Formula; Symmetry; System; Theory; Remark; Strain perpendicular to the (001) plane [%]
zinc-blende ZnS; F-43m; +1.2% biaxial strain in the (001) plane; DFT (PBEsol); doubtful; -1.486